Computed values

A helium interstitial in Sc2TaGaC2 (space group P6_3/mmc, #194) was studied in DFT-r2SCAN, where its binding energy of one added He atom equals -1.07 eV and its volume that one added He atom takes up equals 1.8 Å³. Within DFT-r2SCAN, a helium interstitial in Ta6Ir2Pt5Sn7 (space group P1, #1) (remark: in a cell of 20 atoms) is found to have a binding energy of one added He atom of -0.64 eV and a volume that one added He atom takes up of 2.2 Å³. Within DFT-r2SCAN, a helium interstitial in USc6C6 (space group P1, #1) is found to have a binding energy of one added He atom of -0.70 eV, a volume that one added He atom takes up of 3.6 Å³ and a change of the cell's net moment with one He atom added of 0.00 μB. A helium interstitial in Sc2IrO6 (space group P4_2/mnm, #136) was studied in DFT-r2SCAN, where its binding energy of one added He atom equals -1.26 eV, its volume that one added He atom takes up equals 1.3 Å³ and its change of the cell's net moment with one He atom added equals 0.00 μB. A helium interstitial in Pt2ZrIn (space group P6_3/mmc, #194) was studied in DFT-r2SCAN, where its binding energy of one added He atom equals -1.72 eV, its volume that one added He atom takes up equals 3.2 Å³ and its change of the cell's net moment with one He atom added equals 0.00 μB. Within DFT-r2SCAN, a helium interstitial in Sc3Zr6C8 (space group P1, #1) is found to have a binding energy of one added He atom of -0.74 eV, a volume that one added He atom takes up of 3.2 Å³ and a change of the cell's net moment with one He atom added of -0.77 μB. Within DFT-r2SCAN, a helium interstitial in Na2NiGa6Al20O41 (space group Cm, #8) is found to have a binding energy of one added He atom of -0.36 eV, a volume that one added He atom takes up of 0.5 Å³ and a change of the cell's net moment with one He atom added of 0.00 μB. A helium interstitial in Sc2Hf3P6 (space group C2/m, #12) was studied in DFT-r2SCAN (remark: in a cell of 22 atoms), where its binding energy of one added He atom equals -0.49 eV and its volume that one added He atom takes up equals 3.6 Å³. A helium interstitial in La2LuZr4S10 (space group C2/m, #12) was studied in DFT-r2SCAN, where its binding energy of one added He atom equals -0.51 eV, its volume that one added He atom takes up equals 4.2 Å³ and its change of the cell's net moment with one He atom added equals 0.00 μB. A helium interstitial in YCo3O6 (space group C2/m, #12) was studied in DFT-r2SCAN, where its binding energy of one added He atom equals -0.57 eV, its volume that one added He atom takes up equals 2.3 Å³ and its change of the cell's net moment with one He atom added equals 0.00 μB. Within DFT-r2SCAN, a helium interstitial in ordered Zr0.25Ti0.75N (space group Cmmm, #65) is found to have a binding energy of one added He atom of -4.31 eV, a volume that one added He atom takes up of 6.7 Å³ and a change of the cell's net moment with one He atom added of 0.00 μB. Within DFT-r2SCAN, interstitial He in LaW4Mo2N9 (space group Amm2) is found to have a binding energy of one added He atom of -0.36 eV, a volume that one added He atom takes up of 1.3 Å³ and a change of the cell's net moment with one He atom added of 0.00 μB. A helium interstitial in BaMg2O3 (space group Immm, #71) was studied in DFT-r2SCAN, where its binding energy of one added He atom equals -1.50 eV, its volume that one added He atom takes up equals 4.8 Å³ and its change of the cell's net moment with one He atom added equals 0.00 μB. A helium interstitial in Hf3Ni6Si8 (space group P4/mmm, #123) was studied in DFT-r2SCAN, where its binding energy of one added He atom equals -2.66 eV, its volume that one added He atom takes up equals 6.3 Å³ and its change of the cell's net moment with one He atom added equals 0.00 μB. A helium interstitial in KSc6Hf2N9 (space group P-3m1, #164) was studied in DFT-r2SCAN (remark: in a cell of 54 atoms), where its binding energy of one added He atom equals -1.23 eV and its volume that one added He atom takes up equals 3.7 Å³. Within DFT-r2SCAN, a helium interstitial in FeNiP6 (space group Pna2_1, #33) is found to have a binding energy of one added He atom of -1.76 eV, a volume that one added He atom takes up of 5.2 Å³ and a change of the cell's net moment with one He atom added of 0.00 μB.